formula, space group, theory, result
Mg₅CdO₆, "C2/m, No. 12", r²SCAN, electron–LO-phonon coupling constant αe 1.71; polaron binding energy for electrons 136 meV; electron effective mass including polaronic renormalisation 0.47 m0; Fröhlich electron-phonon coupling parameter for holes 3.56; polaron binding energy for holes 289 meV; hole effective mass including the polaron correction 3.6 m0
AgBiSF₂, "Cmcm, No. 63", r²SCAN, electron–LO-phonon coupling constant αe 3.63; polaron binding energy for electrons 100 meV; average LO phonon energy 27 meV